When AlN (P63mc) at ambient pressure is measured, the electronic permittivity is 4.6. When AlN (wurtzite, P63mc) at ambient pressure is measured, the refractive index is 2.2 (300 K). We ran PBE on wurtzite AlN (at 3 GPa) and found that its lowest optical phonon frequency at Γ (imaginary shown as negative) is 235.8 cm-1, its mean high-frequency relative permittivity is 4.532, its isotropically averaged refractive index n(λ → ∞) is 2.129 and its linear birefringence (e-ray index minus o-ray index) is 0.051. When TaAs (#187) is calculated with PBEsol, the lowest optical phonon frequency at Γ (imaginary shown as negative) is 248.2 cm-1.